Calculated properties

Calculations on AlNbO6Sr2 (P4/mmm) (-1% (100) biaxial strain) with B3LYP yield a theoretical E_gap of 2.11 eV. Calculations on Cd2HgS2Se (P3m1) (-0.8% biaxial strain in the (0001) plane) with HSE06 yield a theoretical E_gap of 0.85 eV. Calculations on KBa2PCl2 (P-6m2) with PBE0 yield a theoretical E_gap of 2.72 eV. Calculations on Pt7PdGeSi7 (Pm) with PBEsol yield a theoretical E_gap of 0.00 eV.